Within r2SCAN, AlNiCoNb (space group #216) (at 3 GPa) is found to have a net spin moment of 0.41 μB/atom. VMg3O4 (space group #13) (-2.4% biaxial strain parallel to (100)) was studied in PBEsol, where its net spin moment equals 0.00 μB/atom. Ca2Co3Au (space group R-3m) (+2% biaxial strain in the (10-10) plane) was studied in r2SCAN+rVV10, where its net spin moment equals 0.67 μB/atom. Fe2Co3Ge (space group P-3m1) was studied in HSE06, where its net spin moment equals 1.83 μB/atom. Within M06-2X, Mn2La2O3Se2 (space group #139) is found to have a net spin moment of 0.00 μB/atom. Mn3Si (space group #123) was studied in LDA, where its net spin moment equals 0.00 μB/atom. Fe2CoPt2Ni (space group P4mm) was studied in r2SCAN, where its net spin moment equals 1.61 μB/atom. Within LDA+U, Ga2NiO4 (space group #164) is found to have a net spin moment of 0.29 μB/atom. NiCo3Fe6 (space group #38) was studied in LDA, where its net spin moment equals 1.98 μB/atom. CsCl-type CoTi was studied in r2SCAN+SOC, where its net spin moment equals 0.43 μB/atom. InTi2LaC (space group #123) was studied in LDA, where its net spin moment equals 0.09 μB/atom. Within HISS, MnTiF6 (space group P-1) is found to have a net spin moment of 0.00 μB/atom. GaInMn6C2 (space group #225) was studied in HSE06, where its net spin moment equals 2.38 μB/atom. Within LDA, CaRh2O6 (space group P-31m) is found to have a net spin moment of 0.00 μB/atom. FeC2 (space group Cmmm) (on the lattice of FeB2) was studied in r2SCAN, where its net spin moment equals 0.66 μB/atom. VMoSe4 (space group #187) was studied in LDA, where its net spin moment equals 0.06 μB/atom.